Computed values

Task: estimate the r2SCAN result for an O atom (bonded to 1 In and 2 Ga; 3.06 Å from the defect) at interstitial H (charge -1; as a hydroxyl; nearest metals Ga at 2.3 Å, Ga at 2.5 Å, In at 2.7 Å, Ga at 2.9 Å and In at 3.1 Å) in amorphous InGaO_x (In/Ga = 1/2) (remark: not checked against measurements; a learned potential made the glass; metals trap two of the electrons, and in HSE06 such forms are almost never as stable as charge +1; without the cell's charged background, about 0.2 eV higher per unit of positive charge; with the core hole its sign may differ).
Answer: initial-state chemical shift of the O 1s binding energy from its mean in the defect-free film 0.13 eV and initial-state O 1s core-level shift (CLS) from the same atom's binding energy in the pristine structure -0.29 eV